Computed values

With a calculation of effective masses (r2SCAN on HSE06's structure, without spin-orbit coupling), we obtain for monoclinic Ga2S3 a holes' distance to the next band at their edge of 0.74 eV.